{"formula": "RuO4* → RuO3* + O* on Ru(10-15) with 8.9 × 10¹⁴ O atoms/cm² present beforehand", "case": "lateral cell area: 1.35 nm²", "xc": "RPBE//rev-vdW-DF2", "remark": "the barrier may be too high, as the path starts above the reactants' lowest state; the layer rearranges into a higher form than its reference, and a lower one may exist; the search may have missed a lower arrangement of the layer; the saddle is mainly another motion than the bond's breaking", "transition-state energy referenced to the vapor-phase reactant [eV]": -1.06, "change in apparent activation energy relative to the clean surface, both measured from the gas phase [eV]": 3.52}
{"formula": "reaction Mo(PhEt)2* → Mo(cyclo[C(CHCH3)CHCHCHCHCH])(PhEt)* + H* on Mo(110) precovered with 9.1 O per nm²", "case": "1.75 nm² cell, PhEt: ethylbenzene", "xc": "RPBE//rev-vdW-DF2", "remark": "any barrier to entering the layer is left out", "transition-state energy referenced to the vapor-phase reactant [eV]": 1.83}